r2SCAN+U gives the (11-20) surface of alpha-FeF3 (top layer 2 F, then F, from the bulk band edges) an ionization potential (IP) of 11.14 eV.
r2SCAN with HSE06 band edges gives Mn on Zr's site in ZrW2O8 (space group P213) (remark: further charges may be stable) a (+/0) donor level above the valence band of 0.98 eV, a donor ionization energy (+/0) of 4.20 eV, an acceptor ionization energy (0/−) of 2.82 eV, a (0/−) acceptor level below the conduction band of 2.36 eV, a (−/2−) double acceptor level above the valence band of 3.52 eV and a (−/2−) double acceptor level below the conduction band of 1.67 eV.
r2SCAN with HSE06 band edges gives C on As's site in VRuAs (space group F-43m) (remark: further charges may be stable) a ZPL energy for electron capture by the 0 charge state of 0.75 eV, a reorganisation energy λ for electron capture by a centre of charge 0 of 0.32 eV, a mean phonon energy E_ph for capture of an electron by the 0 charge state of 23 meV, a HR factor S, lower limit (e⁻ capture, charge state 0) of 14.3, a classical barrier for nonradiative electron capture in the 0 charge state of 0.14 eV and a luminescence peak if a centre of charge 0 captures an electron radiatively of 0.43 eV.
r2SCAN with HSE06 band edges gives an interstitial H atom (H_i) in Sr3Ta6Si4O26 (space group P-62m) a (+/−) transition level above the valence band of 4.31 eV and a (+/−) transition level below the conduction band of 0.40 eV.
HSE06 predicts that the N–Si complex (N_O–Si_Hf) in zircon-type HfSiO4 has a metastable (3+/2+) triple donor level above the valence band of 2.12 eV, a metastable (3+/2+) triple donor level below the conduction band of 5.12 eV, a metastable (2+/+) double donor level above the valence band of 1.84 eV and a metastable (2+/+) double donor level below the conduction band of 5.40 eV.
r2SCAN predicts that dilute O substituting for N (O_N) in Ti5MoN6 (space group C2/m) has a solution energy E_sol at solute saturation of 0.69 eV and a volume change ΔV of 1.4 Å³ per solute atom.
DD-RSH-CAM predicts that an interstitial N atom (N_i) in rutile SnO2 (space group P42/mnm) (remark: further charges may be stable) has a (3+/2+) triple donor level above the valence band of 1.89 eV, a (3+/2+) triple donor level below the conduction band of 2.25 eV, a (2+/+) double donor level above the valence band of 2.55 eV, a (2+/+) double donor level below the conduction band of 1.60 eV, a (+/0) donor level above the valence band of 3.04 eV and a donor ionization energy (+/0) of 1.10 eV.
RPA+ on r2SCAN's orbitals gives interstitial Pd (Pd_i) diffusion in zinc-blende BN (doubly positive, unpaired electrons: 2) (remark: If the spin changes on the way, to 0 unpaired electrons, the barrier in r2SCAN could be as low as 2.29 eV; In HSE06 the form with 0 unpaired electrons is 0.10 eV lower, and its own barrier is 2.36 eV; The program warned of lost_moment; this method missed its lab check) a migration barrier in all three dimensions of 2.23 eV.
r2SCAN gives a neutral vacancy on the Co sublattice (V_Co) in Co5GaAl2B2 (space group P4/mbm) (site 8j at 0.07 0.22 0.5, Co-rich) a formation energy E_f of 1.25 eV.
r2SCAN gives the (0001) surface of Co2GaGe2 (space group P-3m1) (ending in Ge over Co) a work function of 4.84 eV.
r2SCAN+rVV10 predicts that PaOI2 (space group R3m) has a net spin moment of 0.25 μB per atom.
r2SCAN+rVV10 predicts that Sr2CuGa (space group R3m) has a formation energy of -0.26 eV per atom.
r2SCAN gives the (100) surface of Tm2Mo3Si4 (space group P21/c) (ending in Si over Tm) an isotropic surface stress f (tensile positive) of 2.3 N/m.
r2SCAN+rVV10 with HSE06 band edges predicts that Sb on Mo's site in 2H-MoS2 (space group P63/mmc) has a number of unpaired electrons in the 0 charge state of 1 and a number of unpaired electrons in the -1 charge state of 0.00.
r2SCAN with HSE06 band edges gives F substituting for O (F_O) in scheelite-type BaWO4 a (+/0) donor level above the valence band of 4.26 eV, a donor ionization energy (+/0) of 2.06 eV, an acceptor ionization energy (0/−) of 4.98 eV and a (0/−) acceptor level below the conduction band of 1.34 eV.
r2SCAN gives a self-trapped hole polaron in K2Ag4S3 (space group C2/m) (remark: no self-trapped carrier was found) a trapping energy of 0.00 eV.
DD-RSH-CAM predicts that C substituting for O (C_O) in CaSe2O5 (space group Pbca) (site 8c at 0.21 0.21 0.01) (remark: further charges may be stable) has a (+/0) donor level above the valence band of 2.86 eV, a donor ionization energy (+/0) of 3.72 eV, an acceptor ionization energy (0/−) of 3.94 eV, a (0/−) acceptor level below the conduction band of 2.65 eV, a (−/2−) double acceptor level above the valence band of 4.56 eV and a (−/2−) double acceptor level below the conduction band of 2.03 eV.
r2SCAN gives the (100) surface of MgAl2S4 (space group Pnma) (top layer Mg, then 2 S) an energy of occupied surface states above the valence band maximum of 0.27 eV and an isotropic surface stress f (tensile positive) of -1.8 N/m.
r2SCAN+rVV10 gives the (111) surface of rock-salt PbSe (space group Fm-3m) (top layer half a layer of Pb, then Se) a surface formation energy of 0.53 J m-2.
HSE06 predicts that a randomly substituted solid solution of Ag1.125Cu1.875PS4 (space group Pmn21) has a calculated VBM–CBM gap of 2.30 eV.
r2SCAN+rVV10 with HSE06 band edges gives a vacancy on the Te sublattice (V_Te) in CsHoCdTe3 (space group Cmcm) (site 8f at 0 0.38 0.54) (remark: further charges may be stable; 4f levels left out) a (2+/+) double donor level above the valence band of 0.52 eV, a (2+/+) double donor level below the conduction band of 1.67 eV, a (+/0) donor level above the valence band of 0.54 eV and a donor ionization energy (+/0) of 1.65 eV.
r2SCAN+U gives the (101) surface of Na4CoO4 (space group P-1) (top layer Na, then NaO) a perpendicular relaxation of the outermost sodium atoms away from the slab's central plane of -0.14 Å.
r2SCAN predicts that the (100) surface of Mg2RhZn (space group Cmcm) (top layer Mg, then RhZn) has a surface formation energy of 0.97 J m-2.
r2SCAN gives the (100) surface of La4MgCo (space group F-43m) (top layer half a layer of Mg, then La) a work function of 2.99 eV.
r2SCAN+rVV10 gives the (111) surface of rock-salt ThAs (top layer Th, then As) a work function of 3.54 eV.
HSE06 gives the (0001) surface of Ge4As2Te7 (space group R-3m) (top layer Te, then As, from the bulk band edges) an ionization potential (IP) of 4.36 eV.
HSE06 predicts that the (10-10) surface of SrMoAsO6 (space group P312) (ending in 2 O over Sr, from the bulk band edges) has an ionization potential (IP) of 4.43 eV.
r2SCAN+U+rVV10 gives MnPdO4 (space group C2/m) a calculated single-layer band gap of 1.97 eV and a calculated smallest direct gap of the isolated layer of 2.07 eV.
DD-RSH-CAM predicts that C substituting for As (C_As) in MgCdGe2As4 (space group I-4) has an acceptor ionization energy (0/−) of 0.02 eV and a (0/−) acceptor level below the conduction band of 1.22 eV.
r2SCAN with HSE06 band edges predicts that a vacancy on the Ba sublattice (V_Ba) in BaSr3O4 (space group Cmmm) (remark: further charges may be stable) has a number of unpaired electrons in the -1 charge state of 1 and a number of unpaired electrons in the -2 charge state of 0.00.
r2SCAN gives a neutral vacancy on the Zr sublattice (V_Zr) in ZrIn3 (space group I4/mmm) (Zr-rich) a formation energy before relaxation of 1.64 eV and a change in total magnetization of 0.0 μB.
HSE06 gives a N-on-Al antisite defect (N_Al) in Ca3AlN3 (space group P21/c) a (2−/3−) triple acceptor level above the valence band of 2.57 eV, a (2−/3−) triple acceptor level below the conduction band of 1.08 eV, a (3−/4−) transition level above the valence band of 2.85 eV and a (3−/4−) transition level below the conduction band of 0.79 eV.